Simulation summary

According to GGA-PBEsol, Ge3Si5 (Amm2) (+2% biaxial strain in the (100) plane, other dimensions held) has a minimum optical phonon frequency ω$_{min}$ at the Γ point (imaginary modes negative) of 78.27 1/cm.
At the MACE-MPA-0 (machine-learned potential) level, C4 Hf4 O1 Zr1 (R3m) shows a C$_{44}$ of 148.2 GPa, a Voigt-Reuss-Hill Poisson ratio ν$_{VRH}$ of 0.242, a longitudinal wave speed c$_L$ in a polycrystal of 6.373 km/s, a polycrystalline transverse sound velocity of 3.716 km/s and an elastic Debye temperature θ$_D$ of 528.4 K.
According to MACE-MPA-0 (machine-learned potential), FeNi7 (Fm-3m) has a minimum optical phonon frequency ω$_{min}$ at the Γ point (imaginary modes negative) of 133.8 1/cm.
At the PET-OMat-S (machine-learned potential) level, Ni3Ag3Sn2 (Pm) shows a minimum optical phonon frequency ω$_{min}$ at the Γ point (imaginary modes negative) of 50.71 1/cm.